First-principles data

crystal, case, theory, remark, energy required to break the bond at T = 0 K [eV]
cleavage of the Ni(PF3)–PF3 bond in gas-phase Ni(PF3)2, -, B2GP-PLYP-D3(BJ)//ωB97X-D3(BJ), not checked against measurements, 1.83
splitting of a free CuBr2 molecule into neutral CuBr and Br fragments, -, r2SCAN-D4//ωB97X-D3(BJ), not checked against measurements; the double hybrid and the other functionals disagree, 2.80
gas-phase dissociation InH2(NMe3) → InH(NMe3) + H, -, PBE0-D3(BJ)//ωB97X-D3(BJ), not checked against measurements, 1.63
the gas-phase dissociation ZrCl3(StBu) → ZrCl3 + StBu, -, B2GP-PLYP-D3(BJ)//ωB97X-D3(BJ), not checked against measurements, 3.79
gas-phase dissociation Htriaz → CH3CHNNNHCH(CH3)2 + CH3, "parent molecule: 1,3-diisopropyltriazene", ωB97M-V//ωB97X-D3(BJ), not checked against measurements, 2.96
the gas-phase dissociation EtNH2 → NH2CH2CH2 + H, parent molecule: ethylamine, CCSD(T)//ωB97X-D3(BJ), not checked against measurements, 4.30
gas-phase dissociation Ge(OEt)3 → Ge(OEt)2 + OEt, -, ωB97M-V//ωB97X-D3(BJ), not checked against measurements; a structure keeps a stray imaginary mode, 1.38
gas-phase dissociation ReO3(OMe) → ReO3 + OCH3, -, PBE0-D3(BJ)//ωB97X-D3(BJ), not checked against measurements, 4.11
the gas-phase dissociation AlMe2(CH2SiMe3) → AlMe2 + CH2SiMe3, -, ωB97M-V//ωB97X-D3(BJ), not checked against measurements, 3.71
splitting of a free ZrF4(OH2) molecule into neutral ZrF3(OH2) and F fragments, -, B2GP-PLYP-D3(BJ)//ωB97X-D3(BJ), not checked against measurements, 6.73
gas-phase dissociation Ru(allyl)I(CO)3 → RuI(CO)3 + allyl, -, ωB97M-V//ωB97X-D3(BJ), not checked against measurements, 2.51
gas-phase dissociation Hhfac → CF3CCHC(O)CF3 + OH, parent molecule: hexafluoroacetylacetone (enol), PBE0-D3(BJ)//ωB97X-D3(BJ), not checked against measurements, 5.17
splitting of a free COBr2 molecule into neutral COBr and Br fragments, -, CCSD(T)//ωB97X-D3(BJ), not checked against measurements, 2.31
gas-phase dissociation InMe(SMe) → In(SMe) + CH3, -, B2GP-PLYP-D3(BJ)//ωB97X-D3(BJ), not checked against measurements, 0.77
the gas-phase dissociation GeCl(NH2)3 → Ge(NH2)3 + Cl, -, ωB97M-V//ωB97X-D3(BJ), not checked against measurements, 4.27
the gas-phase dissociation Co(CO)2(NO)(OH2) → Co(CO)(NO)(OH2) + CO, -, r2SCAN-D4//ωB97X-D3(BJ), not checked against measurements, 1.60